DFT results

At the HSE06 on r²SCAN geometries level, a Ga atom (bonded to 5 O; 3.21 Å from the defect) at an O vacancy (charge +2; the missing O was bonded to 2 In and 1 Zn; nearest metals In at 2.2 Å, Zn at 2.3 Å, In at 2.4 Å, Ga at 3.2 Å and In at 3.5 Å) in low-density a-InGaZnO4 model with ρ = 4.75 g·cm⁻³ (remark: such values missed their lab check; a learned potential made the glass; includes a lasting rearrangement of the glass) shows a gallium-71 quadrupolar coupling C_Q of 11.2 MHz.